Calculated properties

PET-OMat-S (machine-learned potential) gives NaBiSSe in R3m, #160 an energy of formation of -0.74 eV per atom.
DFT (PBE) gives the (10-10) surface of LiC6 in P6/mmm (14.9 Å film) (remark: doubtful: it includes the strain energy of another functional's geometry) a surface energy of 3.82 J/m².
DFT (PBEsol) predicts that a cobalt substitutional on copper in Cu3Sn in P63/mmc, #194 (16.7% Co) (remark: doubtful) has a net spin moment of the cell of 0.424 μB and a largest spin moment on one atom of 0.416 μB.
DFT (PBE) predicts that a LiMg2Ag(110) slab in Fm-3m, #225 (9.4 Å film) has a surface energy of 0.80 J/m².
DFT (r2SCAN) gives a silver substitutional on cadmium (site 2 of 3) in BaCd11 in I41/amd, #141 (1 in 22) a substitution energy of 0.07 eV.
SevenNet-0 (machine-learned potential) gives AlSb in F-43m an energy of formation of -0.19 eV per atom. Experiment gives AlSb (F-43m) a formation enthalpy of -50.4 kJ/mol, or -0.261 eV/atom (zincblende, 298.15 K).
PBE+D3 predicts that a Ga2Al3As4Sb(11-20) slab in R3m, #160 (8.2 Å film) (remark: doubtful: it includes the strain energy of another functional's geometry) has a surface energy of 0.78 J/m².
rev-vdW-DF2 gives a neutral Cu interstitial in WO2 in P63/mmc (24-atom cell, O-rich) a defect formation energy of 2.98 eV.